PBEsol gives CaAuZn3 in I4mm a lowest optical phonon frequency at Γ (imaginary shown as negative) of 69.68 cm-1.
r2SCAN predicts that Ga substituting for Al (next to 3 C) in Al6C3N2 in R-3m (1 in 24) has a substitution energy E_sub of 1.29 eV.
r2SCAN predicts that YScAl2 in P4/mmm has an atomic volume of 21.3 Å³/atom.
HSE06 gives the ZrPdSn (11-20) surface in P63/mmc (9.3 Å slab) (remark: doubtful: it includes the strain energy of another functional's geometry) a surface formation energy of 1.49 J m⁻².
HSE06 predicts that the KCaAs (100) surface in P4/nmm (10.1 Å slab) has a surface formation energy of 0.48 J m⁻².
r2SCAN predicts that Ti2NbZn in I4/mmm has a ΔHf of -0.09 eV/atom.
PBEsol+DMFT predicts that the NaFeH3 (11-20) surface in P63/mmc (5.0 Å slab) has a largest lasting magnetic moment of any d shell in the paramagnetic regime of 1.412 Bohr magnetons and a max. instantaneous d moment of 1.989 Bohr magnetons.
r²SCAN+rVV10 predicts that a neutral native cadmium interstitial (Cd_i) in KAg3CdC6N6 in P312 (relative to the pure elements, supercell of 34 atoms) (remark: doubtful: it includes the strain energy of another functional's geometry) has an E_form of 1.02 eV.
PBEsol gives the CaLa4Ag5 (110) surface in P4/mmm (7.8 Å slab) a surface formation energy of 0.85 J m⁻².
optB88-vdW predicts that a tin-on-antimony substitution (SnSb) (site 1 of 3) in Ga7As4Sb3 in P1 (1 out of 6) (remark: doubtful: it includes the strain energy of another functional's geometry) has a substitution energy E_sub of 0.58 eV.
r2SCAN predicts that Pd6CuZn2 in Fmmm has a lattice constant a of 4.046 Å, a b lattice parameter of 10.34 Å and a lattice constant c of 12.13 Å.
r2SCAN predicts that S substituting for Br (next to 2 Be) in CsBeBr3 in Cmc21 (1 in 18) has a substitution energy E_sub of 2.00 eV.
HSE06 gives the BaPbHgO2Br2 (010) surface in Cm (4.1 Å slab) a conduction band minimum below the vacuum level of 2.30 eV.
HSE06 gives a (010) surface slab of Sr3PdCu (thickness: approx. 8 Å, indexing: ordered cell, substitution: Na for outermost Sr) (remark: doubtful: this k-mesh is coarse for a metal) a work function Φ of 3.05 eV.
HSE06 predicts that α-Ta2C has a density of states within about 0.4 eV of the Fermi energy of 0.181 states/eV per atom.
PBEsol predicts that a neutral vanadium antisite on the cobalt site in V4Fe3Co in P4/mmm (32 atoms per supercell) has a density of states within about 0.4 eV of the Fermi energy of 1.271 states/eV per atom, a spin polarization ratio near the Fermi energy of 41.53 %, a total magnetic moment per cell of 13.06 Bohr magnetons and a largest local spin magnetic moment μ_spin of 1.135 Bohr magnetons.